MnPb₄Se₂Te₃ in I4mm, -1.2% biaxial strain in the (001) plane; r²SCAN (remark: not the ground state); net moment: 0.50 μB per atom
CrNi₃Pt₄ in I4/mmm, -1.2% uniaxial strain along [001]; DFT-LDA; net moment: 0.35 μB per atom
C₆Cu₃FeN₆ in P3̄1m, -1.5% biaxial strain in the (11-20) plane; GGA-PBEsol; net moment: 0.06 μB per atom
MnPd3Ni4 in I4/mmm; GGA-PBEsol; net moment: 0.86 μB per atom
Sc2Fe2CoAl in C2/m; GGA-PBEsol; net moment: 0.54 μB per atom
MgO₃V in Cmcm; vdW-DF2; net moment: 0.20 μB per atom
Ga₃Pu in Pm3̄m; r²SCAN; net moment: 0.00 μB per atom
Fe₃Ta₂Zr in P4/mmm; r²SCAN; net moment: 0.38 μB per atom
Cr₅Ru₃ in Cmmm; DFT-LDA; net moment: 0.00 μB per atom
Ru3Ge in Pm-3m; r²SCAN+SOC; net moment: 0.85 μB per atom
CoTa in P4/mmm, on the lattice of TaPd; LDA+SOC; net moment: 0.00 μB per atom
GeMnSe₄ in P2/m, spins alternating (010) planes; DFT-LDA; net moment: 0.00 μB per atom
FeNiPd in P6̄m2; mBEEF; net moment: 1.33 μB per atom
IrMn₃ in I4/mmm, -1.2% biaxial strain in the (001) plane; GGA-PBEsol; net moment: 0.29 μB per atom
Li₃O₄U in Pmmm; GGA-PBEsol; net moment: 0.12 μB per atom
AlCoIrTi in P4₂22, on the lattice of TiCoNiAl; HSE; net moment: 0.25 μB per atom
Mg₂O₈V₃ in C2/m, +1.5% biaxial strain in the (001) plane; HSE; net moment: 0.08 μB per atom
CoF₃K in P4/mmm, -0.75% uniaxial strain along [001]; r²SCAN; net moment: 0.00 μB per atom
PbNi2Br6 in P-31m; DD-r²SCANH; net moment: 0.44 μB per atom
Y3MnAl3SiGe in P-6, spins alternating (0001) planes; r²SCAN; net moment: 0.00 μB per atom
CrCu₃Te₄ in P4̄3m; HSE; net moment: 0.19 μB per atom
Ag3RhCo6 in P3m1, on the lattice of Ir3RhCo6; GGA-PBEsol; net moment: 1.00 μB per atom
BaGd₂Se₃ in P3̄m1; LDA+U (remark: not the ground state); net moment: 2.38 μB per atom
Co3PdPt2 in Amm2, spins alternating (010) planes; HSE; net moment: 0.00 μB per atom